{"compound": "clean α-Al₂O₃(0001) surface", "system": "surface O atom (bonded to 5 Al; 2.1 Å below the adsorbate-free surface's top heavy atom; one of 3 alike) beside reacted SiMeCl3 (split into CH3Cl2Si (on Al and O) and Cl (on Al)), θ = 0.73 nm⁻²", "method": "r2SCAN+rVV10", "remark": "other products may be lower", "min. O-Al bond distance [angstrom]": 1.88, "longest O–Al bond length [angstrom]": 2.26}